When Au<sub>4</sub>Pd<sub>2</sub>Sr (I4/mmm) is calculated with PBEsol, the B<sub>0</sub> is 128 GPa.

When triclinic ordered CsTaTe0.5S0.5Se2 (P1) is calculated with r2SCAN, the B<sub>0</sub> is 16 GPa.